First-principles data

[HSE06 with r2SCAN's spin-orbit shift] 2D heterostructure MoSTe/InSe: calculated band gap E_g of InSe = 2.388 eV, calculated band gap E_g of MoSTe = 1.490 eV
[r2SCAN+rVV10] PtSb(10-11) grown on MgF2(110): closest atomic contact across the interface = 2.89 Å, potential step due to the interface dipole = -0.57 eV